LiZrPtIn (F-43m), +1% biaxial strain in the (001) plane by DFT-PBEsol → calculated smallest direct gap 1.577 eV
In3Al2AsSb4 (R3m), -2% biaxial strain in the (10-10) plane by DFT-HSE06 → calculated smallest direct gap 0.232 eV
K4CdAs2 (R-3m), at 4 GPa by DFT-r2SCAN → calculated smallest direct gap 1.427 eV
MgZn4S3Te2 (I-4m2), on the lattice of MgCd4S3Te2 by DFT-PBEsol → calculated smallest direct gap 0.744 eV